First-principles data

We ran r²SCAN on the Σ61 (650)[001] symmetric tilt grain boundary in fcc Rh (remark: not checked against measurements) and found that its work of separation of the perfect crystal along the grain boundary planes is 5.36 J m⁻². When a bilayer of α-In2Se3-type In2S3 (fourfold side down) in AbBcA CbBaC stacking (sites lettered from the bottom, anions in capitals) is calculated with DFT-LDA (remark: not checked against measurements; rough, as the gap is nearly or fully closed; a layer's own planes slip at some shifts, so it may keep its form only by symmetry), the energy relative to AbBcA BaAcB stacking is 0.65 meV per unit cell, the interlayer distance between facing atomic planes is 2.794 angstrom, the potential step (top vacuum minus bottom vacuum) is -2728.4 mV, the wavenumber of the rigid-layer shear mode is 16.1 cm-1 and the rigid-layer breathing mode frequency is 26.4 cm-1. When the aqueous cleavage of the Si-Si bond of Si(OH)F2-SiH3 (a cluster model of silicon) by HF2⁻ (3 further explicit waters, etchant at 1 mol/L, associative path) is calculated with LC-ωPBE-D3(BJ)/SMD//B3LYP-D4 (remark: this method missed its lab check), the G_rel of intermediate 3 (bond cleaved, new substituent on the central atom, 25 °C, zero at isolated reactants) is 50.9 kJ/mol, the Gibbs energy of the fourth intermediate relative to the separated reactants (with the bond broken and a new group on the center, 25 °C) is 55.3 kJ/mol and the ΔG_PC relative to isolated reactants (T = 25 °C) is -113.9 kJ/mol. We ran r2SCAN-D4//PBE0-D3(BJ) on the gas-phase reaction AlMe3(thf) → AlMe3 + THF (thf: tetrahydrofuran) (remark: this method missed its lab check) and found that its bond-breaking enthalpy at 298 K is 95.3 kJ/mol. When an unsupported 5-cation-layer ZrO2 (111) slab cleaved from the centrosymmetric orthorhombic Pbcn phase (reference cell for hkl: 5.0 × 5.6 × 5.2 Å, adsorbate loading per face: 2 H2O per 48 Å²) is calculated with PBEsol on r2SCAN+rVV10 geometries (remark: the same calculation in r2SCAN+rVV10 missed its lab check; the Pbcn crystal isn't quite a minimum; it may have no barrier to the lower form; only metastable), the surface energy (mean of both faces, relative to the crystal and free H2O at 0 K) is 0.16 J m⁻² and the total-energy change on adsorption per H2O added to the pristine slab (negative if stabilizing) is -1.631 eV. When the reaction EtCpH* → (EtCp)* + H* on Si-terminated NiSi2(111) (EtCpH: 1-ethylcyclopentadiene) is calculated with rev-vdW-DF2 (remark: not checked against measurements), the surface reaction energy ΔE, each adsorbate in its own cell is 0.22 eV. We ran rev-vdW-DF2 on the In_Al defect 4.1 Å beneath the Al/Co-terminated (110) surface of CoAl and found that its In height above the topmost atoms of the clean surface is -4.08 angstrom, its In off-centering distance is 0.04 angstrom, its minimum In–Co interatomic distance is 2.52 angstrom, its minimum In–Al interatomic distance is 2.87 angstrom, its Bader net atomic charge Q(In) is 0.16 e and its maximum host-atom displacement is 0.13 angstrom. When a C atom (in C12H14Hf; bonded to 3 C and Hf; one of 2 alike) of the adsorbed product of the step O-Hf(MeCp)2(OMe)* + H → O-Hf(MeCp)2* + MeOH (earlier: Hf(MeCp)2Me(OMe) binds at O-H and loses Me as CH4) on (101) surface of α-cristobalite SiO2 with a single-silanol density of 4.9 nm⁻² (areal coverage of 0.61 per square nanometer) is calculated with HSE06 ΔSCF on r2SCAN+rVV10 geometries (remark: its lab check passed, but had no case like this; the product may have lower forms), the C 1s BE (vs. E_vac of the adsorbate-free surface, one-point calibration to experiment) is 290.10 eV. When the loss of O from cyclo[CH(O)CHCHCHCHCH](a) to yield C6H6(a) + O(a) on Ru(10-11) is calculated with optB88-vdW//rev-vdW-DF2 (remark: the same calculation in rev-vdW-DF2 missed its lab check), the activation energy from the adsorbed reactant is 0.45 eV. When a vacancy of B beside a vacancy of N in free-standing monolayer h-BN is calculated with rev-vdW-DF2 (remark: the conduction band edge is a weakly bound state; an unsure charge correction; such values missed their lab check), the double acceptor level (-/2-) below E_c is -1.13 eV. When Au substituting for Hf in ferroelectric orthorhombic HfO2 (each chemical potential set to the energy per atom of the pure element) is calculated with rev-vdW-DF2 with HSE06 band edges (remark: not checked against measurements), the defect formation energy at mid-gap is 10.85 eV and the favored charge state for the Fermi level at the gap center is -1 e. When a Zn atom (bonded to 5 O; to 4 O without the defect; 3.10 Å from the defect) at an O vacancy holding two H (charge +2; as one H on metal and a hydroxyl; the missing O was bonded to 1 In, 1 Ga and 2 Zn; nearest metals Zn at 1.8 Å, Zn at 2.0 Å, Ga at 2.2 Å, In at 2.9 Å and Zn at 3.3 Å) in amorphous InGaZnO_x (In/Ga/Zn molar ratio 2/1/2) is calculated with r²SCAN (remark: not checked against measurements; a learned potential made the glass; without the cell's charged background, about 0.2 eV higher per unit of positive charge; with the core hole its sign may differ), the initial-state Zn 1s core-level shift (CLS) from the mean Zn binding energy in the defect-free film is 0.01 eV and the initial-state ΔBE(Zn 1s) vs. the same atom without the defect is 0.07 eV.